Calculated properties

At the RPBE//rev-vdW-DF2 level, the reaction Rh(EtCp)* + O* → Rh(cyclo[C(CHCH3)CHCHCHCH])* + OH* on Rh(111) (remark: this method puts whole depositions too far uphill) shows a ΔE of reaction with adsorbates at infinite separation of 0.88 eV.

At the r²SCAN on r²SCAN+rVV10 geometries level, the reaction Si-N + H2O → Si-OH + H-N of one molecule with one Si-N bond in amorphous SiOCN with 11% H (modelled as Si40O40N18C10H14) (lowest found in a search over such bonds) (remark: the same calculation in r2SCAN+rVV10 missed its lab check on reaction energies; the glass is a bond-switching model) shows a reaction energy relative to the gas-phase molecule and the pristine glass (negative = exothermic) of -1.40 eV.

At the optB88-vdW//r²SCAN+rVV10 level, the reaction RuO4 → RuO3* + O* at a full inhibitor layer of trimethoxy(propyl)silane (bound by Si(nPr)(OMe)3 → SiC6H15O3* + ½ H2; 1.9 per nm²), less one molecule per cell, on clean ruthenium (0001) surface (1.57 nm² surface unit cell) (remark: not checked against measurements; its electronic state is in doubt) shows a reaction energy from the separated reactants to the adsorbed products of -5.13 eV.

According to rev-vdW-DF2, the surface reaction MoO₂(CH₃)Br* + H* ⟶ MoO₂Br* + CH₄* on the Mo(111) slab (remark: this method puts whole depositions too far uphill) has a ΔE of reaction with adsorbates at infinite separation of 0.04 eV.

According to r²SCAN+rVV10//rev-vdW-DF2, the dissociation step *Al(CH₃)F → *AlF + *CH₃ on the (110) facet of IrAl terminated by both Al and Ir (remark: this method puts whole depositions too far uphill) has a ΔE of reaction with adsorbates at infinite separation of 0.03 eV.

At the rev-vdW-DF2 level, the reaction (EtCp)* → cyclo[C(CHCH3)CHCHCHCH]* + H* on Ru/Si-terminated CsCl-type RuSi(110) (remark: not checked against measurements) shows a ΔE of reaction with adsorbates at infinite separation of 0.29 eV.

According to r²SCAN+rVV10//rev-vdW-DF2, the decomposition of adsorbed SiCl₃CH₃ to adsorbed SiCl₂CH₃ and adsorbed Cl on silicon-terminated TiSi(210) (indexed with b < c < a) (remark: not checked against measurements) has a ΔE of reaction with adsorbates at infinite separation of -1.27 eV.

According to RPBE//rev-vdW-DF2, Si₂H₆(ad) + Cl(ad) → SiH₃SiH₂(ad) + HCl(ad) on IrSi(011) (Si termination, b < a < c) (remark: not checked against measurements; an adsorbate has partly split) has a ΔE of reaction with adsorbates at infinite separation of -0.49 eV.

At the optB88-vdW//rev-vdW-DF2 level, the reaction Ir(MeCp)(cod)* → Ir(MeCp)* + cod* on Ir(211) (cod: 1,5-cyclooctadiene) (remark: this method puts whole depositions too far uphill) shows a ΔE of reaction with adsorbates at infinite separation of -1.47 eV.

According to HSE06-D3(BJ)//r²SCAN+rVV10, the reaction O-H* + hexyne → O-(hexyne·H)* (hexyne = 3-hexyne) on methylated amorphous SiO2 (a model of SiOCH), with 2.8 Si-CH3 and 1.4 OH per nm² (1.45 nm² cell) (remark: not checked against measurements; one patch of a glass that a learned potential made; the slab may have a lower form) has a reaction energy from the separated reactants to the adsorbed products of -1.73 eV.

At the optB88-vdW//rev-vdW-DF2 level, CH₂OH* → CHOH* + H* on Ni(111) (remark: not checked against measurements) shows a ΔE of reaction with adsorbates at infinite separation of -0.23 eV.

At the rev-vdW-DF2 level, the reaction Al(MeCp)I* → AlI* + (MeCp)* on Al/Sc-terminated Al3Sc(111) (remark: this method puts whole depositions too far uphill; an adsorbate has partly split) shows a ΔE of reaction with adsorbates at infinite separation of -0.42 eV.

At the HSE06-D3(BJ)//r²SCAN+rVV10 level, the reaction NH2* + H* → NH3(g) (recombinative desorption) at an adatom and the nearest rest atom (N-H and In-NH2) on otherwise hydrogen-covered (0001) surface of InN in its (2 × 2) reconstruction with nitrogen adatoms (surface cell area 1.30 nm²) (remark: not checked against measurements) shows a surface reaction energy excluding product desorption of 1.68 eV.

According to rev-vdW-DF2, CO₂(a) → CO(a) + O(a) on the Si-terminated (101̄2) face of NbSi₂ (remark: not checked against measurements; the surface itself rearranges) has a ΔE of reaction with adsorbates at infinite separation of -1.54 eV.

At the optB88-vdW//r²SCAN+rVV10 level, the reaction CF3COOH → O2CCF3* + H* on amorphous HfO₂ with 6.7 OH/nm² (1.19 nm² surface unit cell) (remark: not checked against measurements; one patch of a glass that a learned potential made; other bonds change too) shows a reaction energy from the separated reactants to the adsorbed products of -1.68 eV.

According to r²SCAN+rVV10, the reaction Ru(tmm)(CO)3 → C7H5O3Ru* + H* (by C-H scission; Ru(tmm)(CO)3 = tricarbonyl(trimethylenemethane)ruthenium) on clean platinum (111) surface (1.07 nm² surface unit cell) (remark: not checked against measurements; its electronic state is in doubt) has a reaction energy from the separated reactants to the adsorbed products of -3.61 eV.